DFT results

Compound  Symmetry  System  Theory  Theoretical band gap [eV]
Ni₂Ge  P6₃/mmc, no. 194  5 GPa  DFT-r2SCAN  0.00
simple cubic BaBiO₃  -  -  revTPSS  0.00
K₄ZnAsP  R3m, no. 160  uniaxially strained by +3% along [11-20]  PBE0@PBE  2.06
CoNiB  Fmmm, no. 69  -  WC  0.00
Bi₃Se₄Br  C2/m, no. 12  uniaxially strained by +0.8% along [010]  BLYP+D3(BJ)  1.00
NaHSn₂O₅  Cm, no. 8  -  BLYP  0.00
ordered Ta₀.₃₇₅Nb₀.₆₂₅N  Pm, no. 6  16 GPa  DFT-r2SCAN  0.00
Y2OTe2  P-6m2  +2% uniaxial strain along [0001], other dimensions held  DFT-PBE  0.50